r²SCAN run on Hg3S2Te (space group P3m1) finished: shear modulus (Hill average) = 12.29 GPa, Young's modulus (Hill average) = 34.05 GPa, elastic constant C11 = 71.41 GPa, elastic constant C12 = 39.45 GPa, elastic constant C13 = 35.61 GPa, elastic constant C33 = 79.92 GPa
PET-OMat-S (machine-learned potential) run on InGaAsBi (space group Pmm2) finished: shear modulus (Hill average) = 18.61 GPa, Young's modulus (Hill average) = 48.26 GPa
MACE-MPA-0 (machine-learned potential) run on LaPb2TaO6 (space group C2/m) finished: shear modulus (Hill average) = 36.49 GPa, Young's modulus (Hill average) = 98.06 GPa
PET-OMat-S (machine-learned potential) run on SnWO5 (space group Pm) finished: shear modulus (Hill average) = 62.57 GPa, Young's modulus (Hill average) = 159.0 GPa, Poisson's ratio (Hill average) = 0.271, longitudinal speed of sound in a polycrystal = 5.585 km/s, transverse speed of sound in a polycrystal = 3.133 km/s, elastic Debye temperature = 428.3 K
GGA-PBEsol run on CdZnO2 (space group Pmc21) (remark: doubtful) finished: shear modulus (Hill average) = 25.02 GPa, Young's modulus (Hill average) = 70.26 GPa, Poisson's ratio (Hill average) = 0.404, longitudinal speed of sound in a polycrystal = 4.984 km/s, transverse speed of sound in a polycrystal = 1.998 km/s, elastic Debye temperature = 280.2 K
PBE+D4 run on rutile-type magnesium hydride finished: shear modulus (Hill average) = 35.40 GPa, Young's modulus (Hill average) = 84.79 GPa, elastic constant C11 = 68.08 GPa, elastic constant C12 = 33.12 GPa, elastic constant C13 = 25.08 GPa
PET-OMat-S (machine-learned potential) run on Hg5S4Se (space group I-4m2) finished: shear modulus (Hill average) = 16.56 GPa, Young's modulus (Hill average) = 44.46 GPa, elastic constant C11 = 75.27 GPa, elastic constant C12 = 24.64 GPa, elastic constant C13 = 41.21 GPa, elastic constant C33 = 58.70 GPa
PET-OMAD-S (machine-learned potential) run on IrRh2Al3 (space group Cmmm) finished: shear modulus (Hill average) = 104.9 GPa, Young's modulus (Hill average) = 268.5 GPa, Poisson's ratio (Hill average) = 0.280, longitudinal speed of sound in a polycrystal = 5.840 km/s, transverse speed of sound in a polycrystal = 3.230 km/s, elastic Debye temperature = 453.6 K
GGA-PBE run on AlIn2GaO6 (space group R3) finished: shear modulus (Hill average) = 76.18 GPa, Young's modulus (Hill average) = 200.0 GPa, elastic constant C11 = 313.4 GPa, elastic constant C12 = 153.2 GPa, elastic constant C13 = 106.6 GPa
MACE-MPA-0 (machine-learned potential) run on Mn3Cu3CdAl5 (space group P4mm) finished: shear modulus (Hill average) = 34.12 GPa, Young's modulus (Hill average) = 92.23 GPa, elastic constant C11 = 164.3 GPa, elastic constant C12 = 78.40 GPa, elastic constant C13 = 105.6 GPa, elastic constant C33 = 99.36 GPa
GGA-PBE run on MgMnO2 (space group P3m1) (remark: not the ground state) finished: shear modulus (Hill average) = 34.10 GPa, Young's modulus (Hill average) = 93.17 GPa, elastic constant C11 = 162.3 GPa, elastic constant C12 = 94.26 GPa, elastic constant C13 = 91.56 GPa, elastic constant C33 = 163.2 GPa
PET-MAD-S 1.6+D3(BJ) (machine-learned potential) run on Al2Se2ClBr (space group Pmm2) finished: shear modulus (Hill average) = 26.12 GPa, Young's modulus (Hill average) = 61.63 GPa, Poisson's ratio (Hill average) = 0.180
SevenNet-l3i5 (machine-learned potential) run on Mg4YNbO8 (space group I-4) finished: shear modulus (Hill average) = 26.74 GPa, Young's modulus (Hill average) = 72.25 GPa, elastic constant C11 = 105.4 GPa, elastic constant C12 = 69.80 GPa, elastic constant C13 = 68.60 GPa, elastic constant C33 = 102.2 GPa
PET-OMat-S (machine-learned potential) run on CaTlScN2 (space group R3m) finished: shear modulus (Hill average) = 55.29 GPa, Young's modulus (Hill average) = 134.9 GPa, Poisson's ratio (Hill average) = 0.220, longitudinal speed of sound in a polycrystal = 4.882 km/s, transverse speed of sound in a polycrystal = 2.925 km/s, elastic Debye temperature = 379.9 K
MACE-MPA-0 (machine-learned potential) run on Mg2CdZnTe4 (space group R3m) finished: shear modulus (Hill average) = 13.42 GPa, Young's modulus (Hill average) = 35.88 GPa, elastic constant C11 = 57.86 GPa, elastic constant C12 = 27.18 GPa, elastic constant C13 = 23.41 GPa, elastic constant C33 = 65.98 GPa
Stillinger-Weber (force field) run on Hg7S6Se (space group Imm2) finished: shear modulus (Hill average) = 23.33 GPa, Young's modulus (Hill average) = 62.58 GPa, Poisson's ratio (Hill average) = 0.341, longitudinal speed of sound in a polycrystal = 3.528 km/s, transverse speed of sound in a polycrystal = 1.732 km/s, elastic Debye temperature = 196.6 K
GGA-PBE run on Zn4SnSiO8 (space group F-43m) finished: shear modulus (Hill average) = 39.65 GPa, Young's modulus (Hill average) = 109.7 GPa, elastic constant C11 = 183.5 GPa, elastic constant C12 = 143.5 GPa, elastic constant C44 = 62.59 GPa
SevenNet-l3i5 (machine-learned potential) run on BaCaSn2O6 (space group P4/mmm) finished: shear modulus (Hill average) = 81.04 GPa, Young's modulus (Hill average) = 204.5 GPa, elastic constant C11 = 269.6 GPa, elastic constant C12 = 86.27 GPa, elastic constant C13 = 76.28 GPa, elastic constant C33 = 272.6 GPa
PET-OMat-S (machine-learned potential) run on Ca2TiMnO6 (space group P4/mmm) (remark: not the ground state) finished: shear modulus (Hill average) = 99.25 GPa, Young's modulus (Hill average) = 245.8 GPa, elastic constant C11 = 298.7 GPa, elastic constant C12 = 81.39 GPa, elastic constant C13 = 83.36 GPa, elastic constant C33 = 314.9 GPa
GFN1-xTB (tight binding) run on Ga3PAs2 (space group P3m1) finished: shear modulus (Hill average) = 31.59 GPa, Young's modulus (Hill average) = 80.76 GPa, elastic constant C11 = 108.0 GPa, elastic constant C12 = 41.13 GPa, elastic constant C13 = 33.63 GPa, elastic constant C33 = 113.4 GPa
GGA-PBE run on Cd2SSe (space group P-4m2) finished: shear modulus (Hill average) = 16.01 GPa, Young's modulus (Hill average) = 43.33 GPa, elastic constant C11 = 76.00 GPa, elastic constant C12 = 28.82 GPa, elastic constant C13 = 43.19 GPa
vdW-DF-cx run on BaAlSiH (space group P3m1) finished: shear modulus (Hill average) = 40.79 GPa, Young's modulus (Hill average) = 96.77 GPa, elastic constant C11 = 132.8 GPa, elastic constant C12 = 31.21 GPa, elastic constant C13 = 25.16 GPa
MACE-MPA-0 (machine-learned potential) run on ZrSiTe (space group P4/nmm) finished: shear modulus (Hill average) = 18.85 GPa, Young's modulus (Hill average) = 48.77 GPa, elastic constant C11 = 141.9 GPa, elastic constant C12 = 37.77 GPa, elastic constant C13 = 12.22 GPa, elastic constant C33 = 34.61 GPa
MACE-MPA-0 (machine-learned potential) run on ZrTa2Ge3 (space group P-3m1) finished: shear modulus (Hill average) = 59.24 GPa, Young's modulus (Hill average) = 155.3 GPa, elastic constant C11 = 206.2 GPa, elastic constant C12 = 75.65 GPa, elastic constant C13 = 121.2 GPa, elastic constant C33 = 188.9 GPa